Simulation summary

[PBEsol] In₃AlGa₂P₃As₃ (101̄0) [P31m], 12.3 Å thin film: electron affinity (EA) = 4.0 eV
[r2SCAN] Pb₂SeTe (001) [P1̄], 14.5 Å thin film: electron affinity (EA) = 3.4 eV
[HSE06@PBE] wurtzite ZnS (112̄0) [P6₃mc], 3.8 Å thin film: electron affinity (EA) = 2.8 eV; vs experiment: ZnS (cubic, F-43m): electron affinity 3.9 eV (298 K)
[WC] CdCl₂ [R3̄m], atomically thin sheet, 4 monolayers: electron affinity (EA) = 4.5 eV
[PBE] In₂Al₃P₄As (100) [Imm2], 6.0 Å thin film: electron affinity (EA) = 5.0 eV
[HSE06@PBE] 3R-WS2 [R3m], sheet, 3 layers (remark: doubtful): electron affinity (EA) = 3.6 eV
[PBEsol] ScZnAlO₄ (112̄0) [R3m], 6.4 Å thin film: electron affinity (EA) = 3.0 eV
[vdW-DF-cx] SnGe (110) [F4̄3m], d_slab = 10.8 Å, hydrogen termination: electron affinity (EA) = 4.0 eV